CuAu-ordered CuInS2 [P-4m2], Te substituting for In, 1 in 8 | r²SCAN | lattice constant a 3.950 Å | lattice constant c 5.522 Å | mean distance from the doped site to its 4 nearest neighbours 2.745 Å | change in volume per atom 1.512 %
δ′-Ti2N [I41/amd], Nb substituting for Ti, 12.5% Nb | r²SCAN | lattice constant a 4.154 Å | lattice constant c 8.845 Å | mean distance from the doped site to its 3 nearest neighbours 2.150 Å | change in volume per atom 1.122 %
Al2 As1 Ga4 Sb5 [P1, No. 1], tin dopant on a gallium site (SnGa) (next to 4 Sb), 1/12 substitution | r²SCAN | lattice constant a 6.109 Å | lattice constant b 7.460 Å | lattice constant c 8.662 Å | mean distance from the doped site to its 4 nearest neighbours 2.822 Å | change in volume per atom 2.167 %
Sb6STe8, sheet | r²SCAN | lattice constant a 7.359 Å | lattice constant b 12.75 Å | height between the outermost atoms 7.443 Å
Ni4 Rh5 [I4/mmm, No. 139] | r²SCAN | lattice constant a 7.856 Å | lattice constant c 3.675 Å | density 10.97 g/cm³ | mean distance to the nearest neighbour 2.592 Å | shortest distance between two atoms 2.590 Å
Ta2Ni3Zn [P63/mmc], Mo substituting for Ta, 1 in 12 | r²SCAN | lattice constant a 4.841 Å | lattice constant c 7.679 Å | mean distance from the doped site to its 16 nearest neighbours 2.826 Å | change in volume per atom -0.418 %
Sc3In3Ga2N8 [Cm] | r²SCAN | lattice constant a 9.963 Å | lattice constant b 4.541 Å | lattice constant c 9.152 Å
Al4 Co2 Ta1 Ti1 [P4mm, No. 99], zinc dopant on an aluminum site (ZnAl) (next to 4 Co and 4 Ti), 25% Zn doping | r²SCAN | lattice constant a 3.842 Å | lattice constant c 7.706 Å | mean distance from the doped site to its 8 nearest neighbours 2.627 Å | change in volume per atom -1.146 %
SrRuZnP [P4/nmm] | r²SCAN | lattice constant a 3.969 Å | lattice constant c 11.21 Å | density 5.359 g/cm³ | mean distance to the nearest neighbour 2.664 Å | shortest distance between two atoms 2.317 Å
ScTe (scandium monotelluride) [P6₃/mmc, No. 194], gold dopant on a scandium site (AuSc), 1/16 substitution | r²SCAN | lattice constant a 4.158 Å | lattice constant c 13.73 Å | mean distance from the doped site to its 6 nearest neighbours 2.963 Å | change in volume per atom 1.166 %
Ca3Gd4O9 [R3] | PBEsol | lattice constant a 5.802 Å | lattice constant c 25.26 Å
Ni2GeO4 [I41/amd], Bi substituting for Ge, 1 in 4 | r²SCAN | lattice constant a 5.904 Å | lattice constant c 8.411 Å | mean distance from the doped site to its 4 nearest neighbours 2.112 Å | change in volume per atom 5.325 %
Ga4Al4P7As [Cm], C substituting for P (site 6 of 7), 1 in 21 | r²SCAN | lattice constant a 14.32 Å | lattice constant b 3.832 Å | lattice constant c 13.33 Å | mean distance from the doped site to its 4 nearest neighbours 2.005 Å | change in volume per atom -2.217 %
B4 Ca2 Co1 Ru3 [P4̄m2, No. 115], palladium dopant on a ruthenium site (PdRu) (site 3 of 3), 1/12 substitution | r²SCAN | lattice constant a 3.881 Å | lattice constant c 9.818 Å | mean distance from the doped site to its 4 nearest neighbours 2.140 Å | change in volume per atom -0.278 %
Ti2Mo5 [R-3m] | r²SCAN | lattice constant a 4.438 Å | lattice constant c 19.23 Å | density 8.740 g/cm³ | mean distance to the nearest neighbour 2.679 Å | shortest distance between two atoms 2.659 Å
Ag1 Ga3 La2 Pt4 [P4̄m2, No. 115] | PBEsol (remark: doubtful: the k-mesh, or the interpolation on it, may be too coarse) | lattice constant a 4.115 Å | lattice constant c 11.37 Å